Computed values

* orthorhombic Cu$_3$Ni$_{13}$ [Amm2]: r²SCAN atomic volume 10.7 Å³ per atom
* monoclinic Co$_5$Fe [C2/m]: r²SCAN net spin moment 2.07 Bohr magnetons per atom
* C13H10ClI2N [C2/c]: HSE06 computed VBM–CBM gap 2.25 eV
* Mn2Pd3Pt3 [Pmmm]: r²SCAN net spin moment 0.00 Bohr magnetons per atom
* orthorhombic GaZn$_2$Cu [Cmcm]: r²SCAN ε″ (interband, 0.5 eV) 21, ε″ (interband, 0.75 eV) 31, ε″ (interband, 1 eV) 26, ε″ (interband, 1.25 eV) 39, ε″ (interband, 1.5 eV) 38, ε″ (interband, 2 eV) 50
* rhombohedral Zn$_{15}$Ru$_2$La$_2$ [R-3m]: r²SCAN zz component of the La electric-field-gradient tensor in its principal axis system -0.74 ×10²¹ V/m², asymmetry parameter η of the La EFG tensor 0.00, magnitude of the La quadrupole coupling constant 3.70 MHz, highest-frequency La NQR line 0.793 MHz, zz component of the Ru electric-field-gradient tensor in its principal axis system 4.38 ×10²¹ V/m², asymmetry parameter η of the Ru EFG tensor 0.00
* TlNiInCl6 [P312]: r2SCAN+U+rVV10 number of electrons in occupied 6s states per Tl atom 2.0, Tl 6s-band center vs. VBM (occupied states) -2.77 eV, number of electrons in occupied 6p states per Tl atom 0.7, number of electrons in occupied 3d states per Ni atom 8.3, Ni 3d-band center vs. VBM (occupied states) -3.32 eV, number of electrons in occupied 5s states per In atom 0.8
* trigonal SnZr$_3$CN [P-3m1]: r²SCAN bulk elastic modulus 168 GPa